Relaxed structures from a DFT study of the gas-phase oxidative addition RhCl(PF3) + PH3 → RhH(PH2)Cl(PF3)

They can include metastable forms and fragments. Learned potentials proposed many of the starting structures.

A free molecule (1 Cl, 3 F, 3 H, 2 P and 1 Rh atoms, singlet), relaxed in ωB97X-D3(BJ):
10
pbc="F F F"
Rh 0.716 0.94 0.152
Cl 1.933 2.488 -0.942
F 0.156 -1.814 1.694
P -0.431 -0.418 1.34
F -1.831 -0.87 0.845
F -0.826 0.053 2.771
H -0.644 1.334 -0.353
P 0.834 -0.627 -1.462
H -0.44 -1.258 -1.452
H 0.532 0.172 -2.593

The reactants' complex (1 Cl, 3 F, 3 H, 2 P and 1 Rh atoms, triplet), relaxed in ωB97X-D3(BJ):
10
pbc="F F F"
Rh 0.469 -0.794 0.89
Cl -0.465 -2.253 2.435
F 3.346 0.475 -0.232
P 1.789 0.421 -0.373
F 1.723 0.167 -1.918
F 1.524 1.966 -0.395
P -1.622 -0.104 0.041
H -2.425 -1.14 -0.475
H -1.826 0.853 -0.976
H -2.513 0.409 1.004
